4H-SiC, complex of a F interstitial defect and a Si monovacancy, at the k site of Si, total magnetic moment 1 μ_B for q = -2 and 0 μ_B for q = -3 by HSE06 => trap level Et − Ev (2-/3-) 2.91 eV, trap depth Ec − Et (2-/3-) 0.23 eV